Calculated properties

compound, symmetry, case, theory, remark, me* [m₀], expt.
YLuC3N6, #146, -, DFT-r2SCAN, -, 1.35, -
Al2Ti2O7 (aluminum titanium oxide), #12, -, TASK, -, 1.88, -
wurtzite-derived Mg2PN3, -, -1.2% biaxial strain in the (100) plane, mBEEF, -, 0.41, -
C6H5BrN2, #2, -, rVV10, doubtful, 5.62, -
LiGeBiTe3, P3m1, -, rev-vdW-DF2, doubtful, 0.29, -
C12H14N4O6Zn, #2, -, SG4, -, 1.86, -
TaNbO5 (tantalum niobium oxide), #6, "+2.4% biaxial strain in the (001) plane, other dimensions held", DFT-PBEsol, doubtful, 0.45, -
C28H22O2S4, P21/c, at 0.5 GPa, SCC-DFTB+LJ (tight binding), -, 5.92, -
Mg6O5Se, #12, -, DFT-PBEsol, -, 0.28, -
K2Li2HfS4 (potassium lithium hafnium sulfide), #12, -, DFT-r2SCAN, doubtful, 0.55, -
C5H12Cl2N4OZn, #2, at 6 GPa, optB88-vdW+U, -, 2.14, -
C10H24Cu2N4O8, #2, -, SCAN+rVV10, not the ground state; doubtful, 5.27, -
Au2HgSiS3Se, #8, -, DFT-HSE06, -, 0.34, -
InGa5Al2As8, C2, at 3 GPa, DFT-r2SCAN, -, 0.11, -
KTaF6, R-3m, -, DFT-PBEsol, doubtful, 5.97, -
SrZrN2 (strontium zirconium nitride), #122, at 3 GPa, DFT-r2SCAN, -, 0.63, -
Si2C3, #12, -, DFT-PBEsol, -, 0.58, -
perovskite KTaO3, -, -, vdW-DF3-opt1, -, 0.39, "electron mass = 0.8 m_e (perovskite, density-of-states, Seebeck coefficient)"
RaSb2O6, #162, -, DFT-r2SCAN, -, 0.39, -
Cd2Hg2Te3S, #1, -, r2SCAN+D3(BJ), doubtful: the gap is so narrow that the bands may be inverted, 0.03, -
CsAuZnSe2, Cmme, -, DFT-HSE06, -, 0.32, -
RbHg2InTe4, I222, -, DFT-HSE06, -, 0.26, -
AgGaS2 (silver gallium sulfide), #156, +1.5% uniaxial strain along [11-20], DFT-HSE06, "doubtful: the cells may differ in a second way, such as a distortion that only some of them made, so their differences needn't come from the stated change", 0.40, -
Al3B2P5, I-4m2, on the lattice of Al3B2As5, DFT-r2SCAN, -, 0.37, -